DFT results

r2SCAN+rVV10 predicts that the reaction Hf(NMe2)4 → C8H23HfN4* + H* (by C-H scission; Hf(NMe2)4 = tetrakis(dimethylamido)hafnium) at a full inhibitor layer of ethanol (bound by EtOH → C2H5O* + ½ H2; 5.4 per nm²) on bare Co(0001) (1.47 nm² cell) (remark: not checked against measurements; the inhibitors move aside, over an unknown barrier) has an energy of the adsorbed products relative to the separated reactants of 0.72 eV.

HISS gives Tc substituting for Ga in hexagonal gallium nitride (net spin 1 μB at charge +1 and 0 μB at charge 0) (remark: such barriers missed their lab check, and real ones can be far lower) a classical electron-capture energy barrier from the crossing of the configuration-coordinate curves, initial charge +1 of 0.39 eV, a ΔEb for e⁻ capture (Marcus), initial charge state +1 of 0.36 eV and a non-radiative hole-capture barrier by Marcus theory, starting from charge state 0 of 1.80 eV.

RPBE//rev-vdW-DF2 predicts that NH3 on C6H6/Mo(110) at a precoverage of 1.1 C6H6/nm² (1.75 nm² cell) (remark: the same calculation in rev-vdW-DF2 missed its lab check on clean surfaces) has an adsorption energy ΔE_ads (exothermic negative) of -0.56 eV.

PBEsol gives Lu-doped wurtzite GaN with Lu on 8.33% of cation sites ((0001) film at +3% biaxial strain, one quasi-random Ga44Lu4N48 cell, single domain) (remark: not checked against measurements) an elastic stiffness constant C11 of 269 GPa, an elastic stiffness constant C12 of 91 GPa, an elastic stiffness constant C13 of 90 GPa, an elastic stiffness constant C33 of 272 GPa and an elastic stiffness constant C44 of 89 GPa.

r2SCAN+rVV10 gives one H2 molecule in amorphous Nb2O5 (at one cell's lowest site, centred 2.79 Å from the nearest atom of the undisturbed glass, closest contact H to O 2.54 Å) (remark: not checked against measurements; a learned potential made the glass) a solution energy E_sol (gas-phase reference, negative = bound) of -0.14 eV and a zero-point energy correction to the solution energy of 0.09 eV.

transition-state theory on r2SCAN-D4//PBE0-D3(BJ) predicts that the gas-phase reaction ZrCl3(StBu) → ZrCl3(SH) + Me2C=CH2 (remark: not checked against measurements) has a log10 k∞ (s⁻¹) at 200 °C of -1.5, a log10 k∞ (s⁻¹) at 300 °C of 1.3 and a log10 k∞ (s⁻¹) at 400 °C of 3.2.

HSE06 predicts that the Fe_{Hf} defect in baddeleyite-type HfO2 (charge -1, spin 5/2, about C1 symmetry, nucleus: O with 1 Fe at 1.96 Å and 2 Hf at 2.02 to 2.11 Å, 1.96 Å from the atom with the most spin) has a ¹⁷O isotropic hyperfine coupling constant of -14.4 MHz, a ¹⁷O dipolar hyperfine coupling T (A∥ = a_iso + 2T) of -2.90 MHz, a ¹⁷O CQ of -1.60 MHz, an asymmetry parameter of the electric-field-gradient (EFG) tensor of 0.42, an integrated spin magnetization in the atom's Voronoi volume of 0.142 electrons and a s-projected spin magnetization within the atom's PAW sphere of 0.009 electrons.

r2SCAN+rVV10 + harmonic transition-state theory on rescaled r2SCAN geometries and vibrations predicts that hydrogen hopping between interstitial positions in TiB2 [#191] (no tunneling, in the fastest direction, within the (001) plane) (remark: not checked against measurements) has a base-10 logarithm of the diffusivity D (m²/s) at 100 °C of -14.3, a base-10 logarithm of the diffusivity D (m²/s) at 400 °C of -11.0, a base-10 logarithm of the diffusivity D (m²/s) at 800 °C of -9.5, a diffusion activation energy Q (from the slope of the Arrhenius plot at 400 °C) of 0.55 eV and a common logarithm of the diffusion frequency factor D₀ in m²/s at 400 °C of -6.9.

rev-vdW-DF2 predicts that the HCl(a) → Cl(a) + H(a) dissociation step on the Si-terminated (112) facet of tetragonal WSi2 has a TS Cl···H distance (bond cleavage) of 1.46 Å, a TS imaginary mode frequency with a frozen slab (absolute value) of 255 1/cm, a net atomic Bader charges summed over the adsorbate in the transition state of -0.21 e and a ZPE difference between transition state and initial state of -0.07 eV.

scalar-relativistic r2SCAN gives the Mg–Sn pair (neutral atoms, isolated) (lowest electronic state found, positive if the Sn end is positive) a μ at 0.5 Å separation of 1.65 D, a μ at 0.6 Å separation of 2.10 D, a μ at 0.7 Å separation of 0.86 D, a μ at 0.8 Å separation of 0.53 D, a μ at 0.9 Å separation of -0.64 D and a μ at 1 Å separation of -0.73 D.

HSE06 gives BaPtAs [P213] (r2SCAN structure) (remark: without dispersion, so weakly bound layers or chains may lie too far apart) a resistivity–mean free path product, constant-λ approximation of 78.8 ×10⁻¹⁶ Ω m².

ωB97X-D3(BJ) gives gaseous HCO (name: formyl radical) a C–O separation of 1.172 Å, a C–H separation of 1.124 Å and an angle between the C–H and C–O bonds of 124 °.

r2SCAN with semicore states predicts that a Zn atom (bonded to 4 O at 1.91 to 2.05 Å) in amorphous In-Zn oxide (In:Zn = 2:1) (defect-free, quenched sample 1) (remark: such values missed their lab check; a learned potential made the glass) has a zinc-67 quadrupolar coupling C_Q of 19.6 MHz.

r2SCAN predicts that cleavage along the (001) plane of NbAl3 [#139] (D022 structure, cut between atomic planes 2.14 Å apart, with Al outermost on one side and Nb and Al on the other) has a traction at a rigid opening displacement of 0.15 Å of 14.2 GPa, a traction at a rigid opening displacement of 0.3 Å of 23.1 GPa, a traction at a rigid opening displacement of 0.45 Å of 27.9 GPa, a traction at a rigid opening displacement of 0.6 Å of 29.8 GPa, a traction at a rigid opening displacement of 0.66 Å of 30.0 GPa and a traction at a rigid opening displacement of 0.8 Å of 29.3 GPa.

ωB97X-D3(BJ) predicts that the gas-phase ligand exchange Ni(CH2CHCH2)Cp + AlCl3 → Ni(CH2CHCH2)Cl + AlCpCl2 has a length of the reacting Ni–C bond in the first reactant of 2.08 Å, a Ni-C Mayer BO (reacting bond, reactant 1) of 1.74, a q(Ni) (Hirshfeld, reactant 1) of 0.10 e, a d(Al–Cl) of the reacting bond in the second reactant of 2.07 Å, a MBO(Al–Cl) for the reacting bond in the second reactant of 1.27 and a Hirshfeld charge on Al in the second reactant of 0.54 e.

PBEsol predicts that AlN, layered hexagonal, buckling suppressed by constraint, cation-site dopants Sr (4.17%) and Sn (4.17%) (stress-free, one quasi-random Al44Sr2Sn2N48 cell) (remark: not checked against measurements) has a unit-cell dimension a of 3.353 Å and a lattice constant c of 4.255 Å.

ωB97M-V/SMD//B3LYP-D4 predicts that the aqueous cleavage of the Si-Br bond of SiH3-Br by acid hydrolysis with H3O⁺ (3 further explicit waters, etchant at 1 mol/L, associative path) (remark: this method missed its lab check; the change with temperature is unreliable; rough, as its top isn't a saddle; probably too high, as the hydronium must stay beside the bond) has a ΔG‡(80 °C, largest rise from reactants or any earlier minimum) of 62.8 kJ mol⁻¹, a log10 of the pseudo-first-order Eyring rate constant per bond in s⁻¹ at 80 °C and 1 mol/L etchant of 3.6, a ΔG‡(160 °C, largest rise from reactants or any earlier minimum) of 77.3 kJ mol⁻¹ and a log10 of the pseudo-first-order Eyring rate constant per bond in s⁻¹ at 160 °C and 1 mol/L etchant of 3.6.

HSE06 on r2SCAN geometries predicts that a Ga atom (bonded to 4 O; 3.11 Å from the defect) at interstitial H (charge -1; as H on metal; nearest metals Zn at 1.7 Å, In at 2.0 Å, In at 2.6 Å, Zn at 3.0 Å and Ga at 3.1 Å) in amorphous In-Ga-Zn oxide (In:Ga:Zn = 1:2:1) (remark: such values missed their lab check; a learned potential made the glass; usually not the lowest form at this charge) has a nuclear quadrupole coupling constant C_Q of ⁷¹Ga of 12.2 MHz.

ωB97X-D3(BJ) gives gaseous Ta(NtBu)(OH)2⁺ (singlet, cation of: (tert-butylimido)dihydroxotantalum) an energy of zero-point vibrations of 4.203 eV.

r2SCAN+rVV10 predicts that the reaction Ta-N + H2O → Ta-OH + H-N of one molecule with one Ta-N bond in vitreous Ta3N5 (mean over 3 typical bonds) (remark: this method missed its lab check on reaction energies; a learned potential made the glass; the search is unsure in glasses with a metal; many such bonds gave no path; at some sites the attacked bond doesn't fully break) has a reaction energy ΔE referenced to the isolated molecule and the bare glass, negative if favorable of -0.85 eV.

optB88-vdW//r2SCAN+rVV10 predicts that methoxo(methyl)bis(methylcyclopentadienyl)hafnium adsorbed on a full inhibitor layer of ethanol (bound by EtOH → C2H5O* + ½ H2; 4.7 per nm²), less one molecule per cell, on clean Cu(111) (1.48 nm² cell) (remark: not checked against measurements; the inhibitors move aside, over an unknown barrier) has a molecular ΔE_ads (negative for binding) of -1.17 eV.

LAK on r2SCAN geometries gives an In atom (with a share of the trapped electrons; neighbours O at 2.17, 2.24, 2.26, 2.26 and 2.49 Å; nearest metal In at 2.95 Å; 4.81 Å from the defect) at an O vacancy holding one H (charge -1; as H on metal; the missing O was bonded to 2 In and 1 Ga; nearest metals Ga at 1.6 Å, In at 2.1 Å, In at 2.7 Å, Ga at 3.5 Å and Ga at 3.6 Å) in amorphous InGaZnO4 (cooled at 270 K/ps) (remark: such values missed their lab check, which had only other elements; a learned potential made the glass; it may ionize in a larger cell; metals trap two of the electrons, and in HSE06 such forms are almost never as stable as charge +1) an indium-115 quadrupolar coupling C_Q of 97 MHz and an EFG tensor asymmetry of 0.48.

PBE0-D3(BJ)//ωB97X-D3(BJ) predicts that SeBr(NH2)(g) dissociating to SeBr(g) and NH2(g) (remark: not checked against measurements) has a bond dissociation energy D_0 of 2.51 eV.

PBEsol ΔSCF on r2SCAN+rVV10 geometries predicts that a Ru atom (in O3Ru; bonded to 3 O, and to 3 Si and 2 Ni of the surface) of reacted RuO4 (split into O3Ru (on Ni and Si) and O (on Si)) on bare NiSi(010), in the setting Pnma, whose b is the shortest axis (coverage 0.89 per nm²) (remark: not checked against measurements; the thin slab distorts; the surface is metastable, as it has a lower form; other products may be lower; less sure for a transition metal in a compound) has a shift in Ru 3d5/2 core ionisation energy (binding energy plus adsorbate-free surface work function) relative to ruthenium attached to 4 O in RuO4 gas of -10.01 eV.